First-principles data

We ran GAM on the (101̄0) Sc₄PdCu₂Ga surface (R3̄m) (slab thickness = 5.3 Å) and found that its work function is 3.31 eV.

When the (100) YIr₂P₂ surface (P4/nmm) (slab thickness = 4.1 Å) is calculated with HISS, the work function is 4.37 eV.

We ran SG4 on the (101̄0) LaIrSn surface (P6̄2m) (slab thickness = 12.9 Å) and found that its work function is 2.69 eV.

When the (110) surface of ZrNb2Mo (P4/mmm) (4.6 Å film) is calculated with r2SCAN, the work function is 4.27 eV.

When the (110) Heusler VNi₂Ga surface (slab thickness = 4.0 Å) is calculated with r2SCAN, the work function is 4.85 eV.

When the (100) HfZrNb₂Sn₂ surface (I4mm) (slab thickness = 8.0 Å) is calculated with BLYP, the work function is 3.45 eV.

When the (112̄0) Hf₂ZnC surface (R3̄m) (slab thickness = 4.9 Å) is calculated with LDA, the work function is 3.29 eV.

When a (0001) film of Zr3In (about 10 Å thick) is calculated with LDA, the work function is 4.30 eV.

We ran r2SCAN on the (010) surface of Au4CuGa (Cmmm) (10.9 Å film) and found that its work function is 4.92 eV.

We ran PBEsol on the (001) surface of WCo8 (I4/mmm) (3.5 Å film) and found that its work function is 4.75 eV.

When a (10-11) film of MgAg₃Ga₃ (ca. 13 Å thick, in the ordered crystal's own setting, outermost Ag sites occupied by Li) is calculated with PBEsol, the work function is 3.55 eV.

We ran AM05 on the (110) Au₃Sn₂Ge₂ surface (C2/m) (slab thickness = 11.3 Å) and found that its work function is 4.26 eV.

We ran r2SCAN+D3(BJ)-ATM on the (001) UMoC₂ surface (Pnma) (slab thickness = 11.0 Å) and found that its work function is 4.81 eV.

When the (001) surface of Zr4Al (I4/m) (4.2 Å film) is calculated with TM, the work function is 3.40 eV.

When a (10-10) film of Hf₂Co₃Ge (~9 Å thick, indexed on the ordered crystal's axes) is calculated with HISS, the work function is 4.00 eV.

We ran HISS on a (100) film of Zn₂InAl₂ (ca. 10 Å thick, in the ordered crystal's own setting, outermost In sites occupied by Mg) and found that its work function is 4.44 eV.